compound, case, method, remark, "W 4f7/2 binding energy (referenced to the Fermi level, calibrated to one measured line) [eV]", W 4f7/2 relative binding energy (substrate line set to zero) [eV], initial-state term of ΔEB(W 4f7/2) relative to the substrate line [eV], "W 4f7/2 XPS shift due to final-state effects, measured from the substrate's own peak [eV]"
bare (110)-oriented tungsten surface, "surface W atom (bonded to 10 W, and to 2 C of the adsorbate; 0.1 Å above the adsorbate-free surface's top heavy atom; one of 2 alike) beside intact adsorbed Pt(MeCp)Me3, θ = 0.88 nm⁻²", r2SCAN ΔSCF on r2SCAN+rVV10 geometries, "its lab check passed, but had no case like this; partly dissociated, with a bond stretched by over 18%; at best metastable, as a reacted form is lower", 31.16, -0.23, -0.10, -0.13